With PBEsol+DMFT, we obtain for Co4N (space group Pm-3m) (at 4 GPa) a calculated E_gap of 0.00 eV.